Simulation summary

| compound | symmetry | system | functional | remark | result | experiment |
|---|---|---|---|---|---|---|
| Hf2W10Mo9C21 | P31m, No. 157 | short dopant–dopant distance | GGA-PBEsol | doubtful | defect pairing energy (negative when pairing is favourable) 0.157 eV | - |
| (11-20) MgV4GaC2 surface | P-6m2, No. 187 | slab thickness = 7.3 Å | HSE06 hybrid DFT | - | average DOS within approximately ±0.2 eV of the Fermi level 0.473 states/eV per atom | - |
| Ga2Al3N2P3 | P1 | Si substituting for Al (site 2 of 3), 1 in 9 | r2SCAN+D3(BJ) | doubtful: it includes the strain energy of another functional's geometry | substitution energy 1.43 eV | - |
| rhombohedral potassium niobium oxide | - | substitutional cobalt impurity at the niobium site, 1-in-7 replacement | DD-RSH-CAM | doubtful | computed largest energy gap near the Fermi level 1.916 eV | - |
| ordered Ba0.5Sr0.25Ca0.25Te | P2/m, No. 10 | - | r2SCAN meta-GGA | - | ρ 4.801 g/cm^3; average distance from each atom to its closest neighbor 3.349 angstrom; mean bond length at the Sr site for 6-fold coordination 3.349 angstrom; mean bond length at the Ca site for 6-fold coordination 3.293 angstrom | - |
| Ba2Au | I4/mmm, No. 139 | neutral vacant barium site, supercell size: 27 atoms, chemical potential limit: Ba-rich | HSE06 hybrid DFT | doubtful: it includes the strain energy of another functional's geometry | defect formation energy 0.98 eV | - |
| CaMg6ZnO8 | P4/mmm, No. 123 | neutral lithium in an interstitial position, 32 atoms per supercell, pure elements as reference | SevenNet-0 (machine-learned potential) | - | defect formation energy 2.58 eV | - |
| BaCa6Mg2 | P4/mmm, No. 123 | neutral vacant calcium site (site 3 of 3), 36 atoms per supercell, pure elements as reference | optPBE-vdW | doubtful: it includes the strain energy of another functional's geometry | defect formation energy 1.06 eV | - |
| Y5InGa2 | Fmmm | - | r2SCAN meta-GGA | - | average DOS within approximately ±0.4 eV of the Fermi level 0.833 states/eV per atom | - |
| K2ScTlI6 | R3 | Ba substituting for K (site 1 of 2), 1 in 8 | HSE06 hybrid DFT | - | computed largest energy gap near the Fermi level 2.990 eV; total spin magnetic moment of the cell 1 μB; maximum atom-resolved spin moment 0.275 μB | - |
| Mn5Rh | P-62m | - | SevenNet-0 (machine-learned potential) | - | second-order elastic constant C44 81.00 GPa; Poisson's ratio (Voigt–Reuss–Hill average) 0.406; longitudinal wave velocity of the polycrystalline aggregate 6.623 km s⁻¹; S-wave velocity of the polycrystalline material 2.633 km s⁻¹; θD^el 391.3 K | - |
| (11-20) Li4BaBi2 surface | R-3m, No. 166 | slab thickness = 12.1 Å | HSE06 hybrid DFT | - | average distance from each atom to its closest neighbor 2.881 angstrom; slab thickness between the outermost nuclei 9.670 angstrom; shortest interatomic contact 2.675 angstrom | - |
| RuPt2 | I4/mmm | (001) surface, 17.5 Å film | optB88-vdW | - | average DOS within approximately ±0.2 eV of the Fermi level 1.365 states/eV per atom | - |
| (111) L12 zirconium trialuminide surface | - | slab thickness = 11.8 Å | r2SCAN meta-GGA | - | computed bandgap 0.00 eV | bulk ZrAl3 (tetragonal, I4/mmm): band gap = 0 eV (a metal, no gap) |
| La4GeP2 | Cmcm | (010) surface, 13.7 Å film | GGA-PBEsol | - | electron work function 2.79 eV | - |
| Hf2IrSi2 | C2/m | Zn substituting for Si, 1 in 12 | r2SCAN+SOC | doubtful: it includes the strain energy of another functional's geometry | substitution energy 0.93 eV | - |